Simulation summary

[r²SCAN] low-density a-InGaZnO4 model with ρ = 4.75 g·cm⁻³, Ga atom (bonded to 4 O; 3.57 Å from the defect) at interstitial H (charge -1; as H on metal; nearest metals Ga at 1.6 Å, In at 2.6 Å, Zn at 2.7 Å, In at 3.4 Å and Ga at 3.6 Å) (remark: not checked against measurements; a learned potential made the glass; usually not the lowest form at this charge; without the cell's charged background, about 0.2 eV higher per unit of positive charge; with the core hole its sign may differ): ΔEB(Ga 1s, initial state) with respect to the pristine-film Ga average = -0.04 eV, initial-state Ga 1s core-level shift (CLS) from the same atom's binding energy in the pristine structure = 0.14 eV
[r²SCAN] non-crystalline In–Ga–Zn oxide with [In]:[Ga]:[Zn] = 2:1:2, Ga atom (with a share of the trapped electrons; neighbours O at 1.87, 1.92 and 2.12 Å; nearest metal In at 2.72 Å; 1.56 Å from the defect) at an O vacancy holding one H (charge -1; as H on metal; the missing O was bonded to 3 In and 1 Ga; nearest metals Ga at 1.6 Å, In at 2.2 Å, In at 2.4 Å, In at 2.5 Å and Ga at 3.4 Å) (remark: not checked against measurements; a learned potential made the glass; it may ionize in a larger cell; metals trap two of the electrons, and in HSE06 such forms are almost never as stable as charge +1; includes a lasting rearrangement of the glass; without the cell's charged background, about 0.2 eV higher per unit of positive charge; with the core hole its sign may differ): ΔEB(Ga 1s, initial state) with respect to the pristine-film Ga average = 0.29 eV, initial-state Ga 1s core-level shift (CLS) from the same atom's binding energy in the pristine structure = 0.17 eV
[r²SCAN] non-crystalline In–Ga–Zn oxide with [In]:[Ga]:[Zn] = 2:2:1, Ga atom (bonded to 4 O; 3.87 Å from the defect) at interstitial H (charge -1; as H on metal; nearest metals Ga at 1.6 Å, Ga at 2.4 Å, Zn at 2.5 Å, Zn at 3.0 Å and In at 3.5 Å) (remark: not checked against measurements; a learned potential made the glass; usually not the lowest form at this charge; includes a lasting rearrangement of the glass; without the cell's charged background, about 0.2 eV higher per unit of positive charge; with the core hole its sign may differ): ΔEB(Ga 1s, initial state) with respect to the pristine-film Ga average = -0.10 eV, initial-state Ga 1s core-level shift (CLS) from the same atom's binding energy in the pristine structure = -0.26 eV
[r²SCAN] Ga2O3 in the amorphous state, Ga atom (bonded to 5 O; 2.62 Å from the defect) at interstitial H (charge +1; as a hydroxyl; nearest metals Ga at 2.5 Å, Ga at 2.6 Å, Ga at 2.6 Å, Ga at 3.2 Å and Ga at 3.3 Å) (remark: not checked against measurements; a learned potential made the glass; without the cell's charged background, about 0.2 eV higher per unit of positive charge; with the core hole its sign may differ): ΔEB(Ga 1s, initial state) with respect to the pristine-film Ga average = 0.10 eV, initial-state Ga 1s core-level shift (CLS) from the same atom's binding energy in the pristine structure = -0.07 eV